DFT results

Crystal  Case  Method  Remark  Result
Ru deposition on an Ru(101̄5) substrate by thermal ALD with sequential exposures to Ru(C(CH2)3)(CO)₃ and H₂O  doses: 10 Pa for 2 s then 100 Pa for 10 s, with 5 s purges, tmm: trimethylenemethane  a mean-field microkinetic model on RPBE//rev-vdW-DF2 (worse than guessing on published processes)  this model missed its lab check; every site acts as a step edge in the model; the precursor already loosens a ligand as it lands; the model has no sink for the precursor's carbon, so any that stays limits growth; self-limited growth  net growth per cycle (GPC) of Ru at 300 °C 0.45 atoms/nm²; net growth per cycle (GPC) of Ru at 400 °C 4.2 atoms/nm²
thermal ALD of RuSi on Ru/Si-terminated CsCl-type RuSi(110) from Ru(tmm)(CO)3, then SiH4, then H2  doses: 10 Pa for 2 s then 100 Pa for 10 s then 100 Pa for 10 s, with 5 s purges, tmm: trimethylenemethane  a mean-field microkinetic model on r²SCAN+rVV10//rev-vdW-DF2 (worse than guessing on published processes)  this model missed its lab check; the model has no sink for the precursor's carbon, so any that stays limits growth; self-limited growth, off the film's composition  net growth per cycle (GPC) of Ru at 400 °C 0.25 atoms/nm²; net growth per cycle (GPC) of Si at 400 °C 0.37 atoms/nm²